Computed values

## HfZr3Sb2As2 [P3m1], point defect Zn_As (next to 6 Zr), 1 in 8
r2SCAN results
a: 3.921 Å
lattice constant c: 13.36 Å
average bond length at the dopant site (6 nearest neighbors): 2.702 Å
ΔV/V (per-atom volumes): 0.083 %